Computed values

* PtPdGe2 in Pmn21, (100) surface, 7.3 Å film: GGA-PBEsol E_vac − E_F 4.69 eV
* zhangpeishanite (BaFCl): GGA-PBE theoretical bandgap energy 5.44 eV
* Ca2PbO4 in Pbam, (010) surface, 9.7 Å film: r²SCAN ionisation energy 5.32 eV
* orthorhombic Ti4CN3 in Pmmm: GGA-PBE density of electronic states g(E) within roughly 0.4 eV on either side of the Fermi level 0.367 states/eV per atom
* monoclinic SnPtS4 in C2/m, atomically thin sheet, number of layers: 2: rev-vdW-DF2 m_h* (harmonic average over directions) 0.459 mₑ
* wurtzite ZnSe in P63mc, (11-20) surface, 6.0 Å film: GGA-PBE CBM depth below vacuum 3.54 eV; vs measured: ZnSe (F-43m): electron affinity 4.09 eV (300 K)
* cubic ReO3, vanadium atom occupying a Re lattice site, 1 of 8 replaced: r²SCAN lattice parameter along the a axis 3.752 Å, average distance from the dopant site to its 6 nearest neighbors 1.885 Å, volumetric strain based on volume per atom -1.034 %
* Ca2SbCl in P3m1, (11-20) surface, 9.2 Å film: LDA ionisation energy 4.22 eV
* rhombohedral Y2O3 in R-3c, neutral O vacancy (V_O), O-rich environment, 30 atoms per supercell: LDA (remark: doubtful: it includes the strain energy of another functional's geometry) defect formation energy 7.37 eV
* monoclinic ZrW3Te8 in Pm: rVV10 density of electronic states g(E) within roughly 0.4 eV on either side of the Fermi level 0.478 states/eV per atom
* rhombohedral InBAsBi(11-20) surface in R3m, 4.1 Å slab: r²SCAN ionisation energy 4.93 eV
* trigonal MoSSe in P-3m1, atomically thin sheet, number of layers: 1: PBE+D3(BJ) formation enthalpy -0.73 eV atom⁻¹
* cubic Ag3AsO4 in P-43n: rev-vdW-DF2 density of electronic states g(E) within roughly 0.4 eV on either side of the Fermi level 0.090 states/eV per atom
* Sn2SSe3 in Pc, sheet, 1 layer: PET-OMat-S+D3(BJ) (machine-learned potential) cleavage energy E_cl 0.35 J/m^2
* monoclinic B2NAs in C2/m, O atom occupying a N lattice site (O_N), ε_biaxial = +3%, strain plane (010) in the ordered-cell basis, O doping level 25%: GGA-PBEsol lattice parameter along the a axis 13.19 Å, b lattice parameter 2.611 Å, c 5.507 Å, average distance from the dopant site to its 3 nearest neighbors 1.563 Å, volumetric strain based on volume per atom 0.950 %
* PdNi in R-3m, (10-10) surface, 6.1 Å film: PW91 E_vac − E_F 4.98 eV
* tetragonal Ti2TaNbRu4 in P4/mmm, neutral Nb antisite on the Ru site (Nb_Ru), 32-atom simulation cell: GGA-PBE average outward displacement of the defect's nearest neighbors -0.005 Å, max. displacement of host atoms 0.039 Å
* monoclinic YScAlN3(100) surface in C2/m, 14.4 Å slab: LDA ionisation energy 3.61 eV
* orthorhombic Ba2PdO3 in Immm, P atom occupying an O lattice site (P_O) (next to 1 Pd), 1 of 15 replaced: GGA-PBEsol (remark: doubtful) substitutional energy 4.71 eV
* Ti5AlSiC3 in R3m, neutral C vacancy (site 1 of 3), 40-atom cell: GGA-PBEsol density of electronic states g(E) within roughly 0.4 eV on either side of the Fermi level 0.400 states/eV per atom
* CaCdBr4 in C2/m, sheet, 1 layer: HSEsol CBM depth below vacuum 3.72 eV
* tetragonal AuTl2 in I4/mcm, neutral C in an interstitial position (C_i), 24-atom simulation cell: RPBE+D3 density of electronic states g(E) within roughly 0.4 eV on either side of the Fermi level 0.405 states/eV per atom
* trigonal GeSiCSn(11-20) surface in P3m1, 7.5 Å slab: GGA-PBE ionisation energy 4.55 eV
* InSbSeTe2, sheet: BLYP (remark: doubtful) ionisation energy 5.55 eV